Simulation summary

We ran revTPSS on SnIn (Pm-3m) and found that its formation energy from the elements is -0.04 eV/atom.